Calculated properties

When HfNb$_5$C$_4$ (hafnium niobium carbide) [C2/m, No. 12] is calculated with DFT (r2SCAN), the shear modulus is 116 GPa and the Young's modulus is 299 GPa.
We ran DFT (r2SCAN) on Hf$_{15}$VO$_{32}$ (hafnium vanadium oxide) [P1, No. 1] and found that its shear modulus is 98 GPa and its Young's modulus is 255 GPa.
When the neutral V$_\text{Ga}$ defect in 2H-gallium monophosphide is calculated with DFT (r2SCAN), the change of the net moment by a vacancy is 1.09 μB.
We ran HSE06, as a correction to r²SCAN+rVV10 on the (0001) facet of Sn$_2$O$_3$ (ditin trioxide) [R$\bar{3}$, No. 148] and found that its ionisation energy by HSE06 is 5.57 eV and its electron affinity by HSE06 at the most stable face is 2.35 eV.